Crystal; Case; Method; Remark; ΔEB(O 1s) with respect to the pristine-film O average [eV]
underdense amorphous InGaZnO4 of density 5.53 g/cm³; O atom (neighbours Ga at 1.89 Å (which has 5 O), Zn at 2.02 Å (4 O), In at 2.04 Å (5 O)), quenched structure 7, no defects; r2SCAN ΔSCF; "not checked against measurements; a learned potential made the glass"; -0.02